First-principles data

| Crystal | Space group | Case | Method | Remark | Result |
|---|---|---|---|---|---|
| AlNi | Pm-3m, No. 221 | Cu substituting for Al at the (110) antiphase boundary, R = 1/2[1-11], after in-plane sliding away from the ideal structure | DFT-r2SCAN | - | Bader charge of Cu at the site nearest the fault plane -0.28 e; nearest-neighbour distance of Cu at the site closest to the fault plane 2.508 Å; Bader charge of Cu far from the fault -0.11 e; nearest-neighbor distance of Cu far from the fault 2.51 Å; defect relaxation volume away from the fault, in the bulk-like region -1.8 Å^3 |
| one Cu atom on substrate-free graphene with a V6 hole (one C6 ring removed) and one H attached to each of its 6 rim atoms | - | at its adsorption site | r²SCAN+rVV10 | - | QTAIM charge of Cu 0.17 e; Cu magnetic moment (Hirshfeld) 0.57 Bohr magnetons; net spin moment 1 Bohr magnetons; minimum Cu–C distance 1.98 Å |
| ZnO | P6_3mc, No. 186 | interstitial copper atom at an I₁-type stacking fault on (0001), q = +1 | DFT-r2SCAN | - | QTAIM charge of Cu at the energetically most favorable site in the fault 0.59 e; dNN(Cu), lowest-energy fault site 1.799 Å; Bader charge of Cu far from the fault 0.58 e; nearest-neighbor distance of Cu far from the fault 1.788 Å |
| copper interstitial in amorphous Ru37Ta37N26 | - | atom relaxed after insertion at the largest voids, unweighted mean over sites | DFT-r2SCAN | a learned potential made the glass | QTAIM charge of Cu at the saddle point of the hop with the smallest migration barrier 0.10 e; VB(Cu) at the TS of the lowest-Ea hop 11.9 Å^3; magnetic moment of Cu at the saddle point of the lowest-barrier hop 0.0 Bohr magnetons; closest-atom distance from Cu at the transition state of the lowest-barrier diffusion hop 1.93 Å |
| bare Cu(111) | - | surface Cu atom (bonded to H and 9 Cu, and to Si of the adsorbate; 0.1 Å above the adsorbate-free surface's top heavy atom) beside intact adsorbed Si2H6, coverage 1.14 per nm² | r²SCAN on r²SCAN+rVV10 geometries | partly dissociated, with a bond stretched by over 18%; at best metastable, as a reacted form is lower | initial-state Bader charge of Cu (no core hole) 0.05 e; Bader charge on core-ionised Cu, counting the hole's positive charge 0.55 e |
| Ti2AlN | P63/mmc | Cu on Al's site | DFT-r2SCAN | - | q_Bader(Cu) -1.20 e; Cu magnetic moment 0.0 Bohr magnetons; defect relaxation volume -0.8 Å^3; minimum Cu-Ti distance 2.82 Å; minimum Cu-Al distance 2.90 Å |
| Ir | Fm-3m, No. 225 | substitutional copper atom (Cu_Ir) | DFT-r2SCAN | - | q_Bader(Cu) 0.39 e; Cu magnetic moment 0.0 Bohr magnetons; defect relaxation volume -1.9 Å^3; minimum Cu-Ir distance 2.71 Å |
| copper interstitial in amorphous Ti38B25N37 | - | atom relaxed after insertion at the largest voids, unweighted mean over sites | DFT-r2SCAN | a learned potential made the glass | QTAIM charge of Cu at the saddle point of the hop with the smallest migration barrier 0.09 e; VB(Cu) at the TS of the lowest-Ea hop 13.0 Å^3; magnetic moment of Cu at the saddle point of the lowest-barrier hop 0.0 Bohr magnetons; closest-atom distance from Cu at the transition state of the lowest-barrier diffusion hop 1.90 Å |
| copper interstitial in amorphous As2Se3 | - | defect charge 0, energetically preferred site of each cell, arithmetic mean over cells | DFT-r2SCAN | a learned potential made the glass; the guest binds to a flaw of the glass in some cells | QTAIM charge of Cu 0.45 e; net spin moment 1 Bohr magnetons |
| single Cu adatom on free-standing pristine monolayer h-BN under 2% biaxial tensile strain | - | at its adsorption site | r²SCAN+rVV10 | - | QTAIM charge of Cu 0.01 e; Cu magnetic moment (Hirshfeld) 0.82 Bohr magnetons; net spin moment 1 Bohr magnetons; minimum Cu–N distance 2.08 Å |
| Nb4N3 | I4/mmm, No. 139 | copper replacing niobium (Cu_Nb), most stable of the symmetry-inequivalent sites | DFT-r2SCAN | - | q_Bader(Cu) 0.17 e; Cu magnetic moment 0.0 Bohr magnetons; defect relaxation volume -1.3 Å^3; minimum Cu-N distance 2.31 Å; minimum Cu-Nb distance 2.68 Å |
| an extra Cu atom in hydrogenated amorphous carbon (a-C:H) with 36% H | - | charge +1, mean over cells | DFT-r2SCAN | the glass is a bond-switching model | q_Bader(Cu) at the starting point of migration 0.61 e; net spin moment at the start of migration 0 Bohr magnetons; dNN(Cu) in the initial state of migration 2.02 Å; host strain energy at the start of the migration path -0.33 eV |
| copper interstitial in amorphous MgAl2O4 | - | total charge 0, sample mean over the set of cells | DFT-r2SCAN | a learned potential made the glass; charge or spin leaves the guest in some cells | Bader charge on the copper (Cu) atom at the migration transition state 0.50 e; total magnetisation at the diffusion saddle point 1 Bohr magnetons; minimum Cu–neighbour separation at the saddle point of the migration path 1.85 Å; distortion energy of the amorphous matrix at the saddle point for migration 2.96 eV |
| extra Cu atom in organosilicate glass (SiCOH) with one methyl group to three Si | - | defect charge +1, energetically preferred site of each cell, arithmetic mean over cells | DFT-r2SCAN | the glass is a bond-switching model | QTAIM charge of Cu 0.72 e; net spin moment 0 Bohr magnetons |
| Rh | Fm-3m, No. 225 | vacancy-mediated migration of copper, occupying the Rh lattice site, associated with a missing Rh atom | DFT-r2SCAN | - | net Bader charge of the Cu atom in the transition state 0.19 e; μ(Cu) at the transition state 0.0 Bohr magnetons; transition-state relaxation volume -4.1 Å^3; nearest copper-rhodium distance at the transition state 2.42 Å |
| W | Pm-3n, No. 223 | copper diffusing interstitially | DFT-r2SCAN | - | Q_Bader(Cu), lowest-energy state -0.80 e; magnetic moment of the copper atom in the minimum-energy configuration 0.0 Bohr magnetons; relaxation volume Ω_rel of the lowest-energy state 15.9 Å^3; shortest Cu–W interatomic distance in the most stable configuration 2.23 Å |
| copper interstitial in amorphous Y2O3 | - | defect charge +1, energetically preferred site of each cell, arithmetic mean over cells | DFT-r2SCAN | a learned potential made the glass | QTAIM charge of Cu 0.52 e; net spin moment 0 Bohr magnetons |
| Ti2CN | I4_1/amd, No. 141 | copper replacing nitrogen (Cu_N), ordered alloy | DFT-r2SCAN | - | q_Bader(Cu) -0.84 e; Cu magnetic moment 0.0 Bohr magnetons; defect relaxation volume 10.5 Å^3; minimum Cu-Ti distance 2.33 Å; minimum Cu-C distance 3.02 Å |
| an extra Cu atom in amorphous Y2Si2O7 | - | charge -1, mean over cells' lowest sites | DFT-r2SCAN | a learned potential made the glass | QTAIM charge of Cu -0.05 e; net spin moment 0 Bohr magnetons |
| copper interstitial in amorphous Na2Si2O5 | - | total charge 0, sample mean over the set of cells | DFT-r2SCAN | a learned potential made the glass; charge or spin leaves the guest in some cells | q_Bader(Cu) at the starting point of migration 0.25 e; net spin moment at the start of migration 1 Bohr magnetons; dNN(Cu) in the initial state of migration 1.90 Å; host strain energy at the start of the migration path 0.85 eV |
| copper interstitial in amorphous GeSe | - | total charge +1, sample mean over the set of cells | DFT-r2SCAN | a learned potential made the glass | q_Bader(Cu) at the starting point of migration 0.33 e; net spin moment at the start of migration 0 Bohr magnetons; dNN(Cu) in the initial state of migration 2.34 Å; host strain energy at the start of the migration path 0.50 eV |
| NbN | P-6m2, No. 187 | vacancy-mediated migration of copper, occupying the Nb lattice site, associated with a missing Nb atom | DFT-r2SCAN | - | Q_Bader(Cu), lowest-energy state 0.54 e; magnetic moment of the copper atom in the minimum-energy configuration 0.0 Bohr magnetons; relaxation volume Ω_rel of the lowest-energy state -6.9 Å^3; shortest Cu–N interatomic distance in the most stable configuration 2.29 Å; shortest Cu–Nb interatomic distance in the most stable configuration 2.79 Å |
| cuprite (Cu2O) | - | nitrogen–vacancy defect pair (N_O–V_O), q = -1 | DFT-r2SCAN | the vacancy's electrons may be shared out unevenly | Bader charge of one Cu atom 4.7 Å from the defect center 0.56 e; Bader charge of one O atom 5.2 Å from the defect center -1.11 e |
| Nb | Im-3m, No. 229 | substitutional Cu on the Nb site at the maximum of the generalized stacking fault energy (GSFE) curve for 1/2[1-11] slip on the (110) plane | DFT-r2SCAN | - | Bader charge of Cu at the site nearest the fault plane -0.90 e; nearest-neighbour distance of Cu at the site closest to the fault plane 2.729 Å; Bader charge of Cu far from the fault -0.87 e; nearest-neighbor distance of Cu far from the fault 2.84 Å; defect relaxation volume away from the fault, in the bulk-like region -5.9 Å^3 |
| Cu (single atom) / free-standing pristine 1L 1H-NbS2 | - | at its adsorption site | rev-vdW-DF2 | - | QTAIM charge of Cu 0.53 e; Cu magnetic moment (Hirshfeld) 0.00 Bohr magnetons; net spin moment 0 Bohr magnetons; minimum Cu–S distance 2.25 Å; minimum Cu–Nb distance 2.71 Å |
| copper interstitial in amorphous Si2N2O | - | defect charge 0, energetically preferred site of each cell, arithmetic mean over cells | DFT-r2SCAN | a learned potential made the glass; charge or spin leaves the guest in some cells; an electronic state is unsure; the guest binds to a flaw of the glass in some cells | QTAIM charge of Cu 0.51 e; net spin moment 1 Bohr magnetons |
| ZnTe | F-43m, No. 216 | Cu solute atom at an Zn lattice site, coherent TB on (111),, twinned by rotation, not reflection, net charge -1 | DFT-r2SCAN | - | Bader charge of Cu at the site nearest the fault plane 0.22 e; nearest-neighbour distance of Cu at the site closest to the fault plane 2.579 Å; Bader charge of Cu far from the fault 0.22 e; nearest-neighbor distance of Cu far from the fault 2.576 Å |
| VN | P-6m2, No. 187 | vacancy-mediated migration of copper, occupying the N lattice site, associated with a missing N atom | DFT-r2SCAN | - | net Bader charge of the Cu atom in the transition state -0.68 e; μ(Cu) at the transition state 0.07 Bohr magnetons; transition-state relaxation volume 12.9 Å^3; nearest copper-vanadium distance at the transition state 2.16 Å; nearest copper-nitrogen distance at the transition state 2.66 Å |
| TaC | Fm-3m, No. 225 | vacancy-mediated migration of copper, occupying the C lattice site, associated with a missing C atom | DFT-r2SCAN | - | Q_Bader(Cu), lowest-energy state -1.08 e; magnetic moment of the copper atom in the minimum-energy configuration 0.0 Bohr magnetons; relaxation volume Ω_rel of the lowest-energy state 7.2 Å^3; shortest Cu–Ta interatomic distance in the most stable configuration 2.40 Å |
| copper interstitial in amorphous WSi2 | - | atom relaxed after insertion at the largest voids, unweighted mean over sites | DFT-r2SCAN | a learned potential made the glass | Bader charge of Cu at rest -0.20 e; Bader volume of Cu at rest 12.1 Å^3; Cu magnetic moment at the energy minimum 0.0 Bohr magnetons; nearest-neighbour distance from Cu at its equilibrium position 2.30 Å |
| copper interstitial in amorphous Ru80P20 | - | atom relaxed after insertion at the largest voids, unweighted mean over sites | DFT-r2SCAN | a learned potential made the glass | QTAIM charge of Cu at the saddle point of the hop with the smallest migration barrier 0.12 e; VB(Cu) at the TS of the lowest-Ea hop 10.5 Å^3; magnetic moment of Cu at the saddle point of the lowest-barrier hop 0.0 Bohr magnetons; closest-atom distance from Cu at the transition state of the lowest-barrier diffusion hop 2.26 Å |
| Cu at an Ta site in a-TaB2 | - | site-averaged | DFT-r2SCAN | a learned potential made the glass | QTAIM charge of Cu 0.22 e; QTAIM atomic volume of Cu 10.9 Å^3; atomic magnetic moment of Cu 0.0 Bohr magnetons; separation of the copper atom from its closest neighbor 2.08 Å |